DFT results

Si-I, Ag(Si)-H(i) complex, charge 0, spin 1, about C3v symmetry, nucleus: Si with 4 Si at 2.34 to 2.36 Å, 5.81 Å from the atom with the most spin, mean of 3 alike by HSE06 (remark: not fully relaxed; the isotropic part lacks core polarization) → smallest-magnitude principal value of the ²⁹Si hyperfine tensor -2.95 MHz, ²⁹Si principal hyperfine coupling constant (intermediate in magnitude) -3.10 MHz, ²⁹Si principal hyperfine coupling constant of largest magnitude -5.09 MHz
4H-SiC, complex formed by Cl substituting for C and vanadium substituting for Si, 4H polytype, charge +2, spin 1, on the quasi-cubic site of C and the quasi-cubic site of Si, about C3v symmetry, nucleus: Si with 4 C at 1.84 to 1.91 Å, 3.17 Å from the atom with the most spin, mean of 6 alike by HSE06 (remark: the isotropic part lacks core polarization) → smallest-magnitude principal value of the ²⁹Si hyperfine tensor -4.47 MHz, ²⁹Si principal hyperfine coupling constant (intermediate in magnitude) -4.96 MHz, ²⁹Si principal hyperfine coupling constant of largest magnitude -6.22 MHz